Formula	Symmetry	Case	Theory	Isotropic component of the boron-11 hyperfine interaction [MHz]	b(¹¹B) (A∥ = a + 2b) [MHz]	¹¹B quadrupolar coupling constant C<sub>Q</sub> [MHz]	Spin-up minus spin-down electron count in the atom's Voronoi cell [electrons]
boron nitride (BN)	F-43m	point defect Mn<sub>B</sub>, charge +2, spin 1, about Td symmetry, nucleus: B with 4 N at 1.56 to 1.57 Å, 3.63 Å from the atom with the most spin, mean of 6 alike	PBEsol on HSE06 geometries	0.20	0.58	-0.23	0.000